First-principles data

r2SCAN with HSE06 band edges gives InAlAs2 (001) with a WC overlayer (remark: this method failed a lab check: a barrier's change between two contacts on one III–V crystal; this method failed a lab check: a barrier's change between two nitrides or other such compounds on Si or Ge) a barrier height Φ_Bn of 0.42 eV and a barrier height Φ_Bp of 0.94 eV.